DFT results

Crystal & Symmetry & Case & Theory & Energy relative to the unstrained structure [meV atom⁻¹] & avg. in-plane stress (+ = tension) [GPa] \\
\hline
tantalum pentoxide & Pbam & (001) biaxial strain, ε = -3% & SevenNet-l3i5 (machine-learned potential) & 4.764 & -2.278 \\